Ge at the Σ7 symmetric tilt grain boundary with [0001] tilt axis and (21-30) boundary plane in hcp Ru, solute concentration at the boundary of 1 atom/0.61 nm²
functional: RPBE
remark: the same calculation in r2SCAN missed its lab check
lowest segregation energy, referenced to a substitutional site in bulk Ru (negative values favour segregation): -1.13 eV

Zn at the coincidence interface of Ru(0001) with Ti-terminated TiN(111), substituting on the most compressed Ru site, one solute atom per 1.01 nm², matched at 16:13 surface cells, rotated by 13.9°, TiN strained by 0.3% and 0.3%
functional: r²SCAN
remark: not checked against measurements; an idealized interface, with no sites tried inside the TiN
segregation energy ΔE_seg from a bulk Ru substitutional site (negative if bound): -0.25 eV